Calculated properties

Crystal  Symmetry  Theory  Remark  ΔE_mix vs. C2/m BaZrAs₂O₈ and C2/m SrZrAs₂O₈ [meV atom⁻¹]
As₄BaO₁₆SrZr₂  C2/m, no. 12  DFT (r2SCAN)  doubtful: the cell and its end members may not have kept one structure  3.519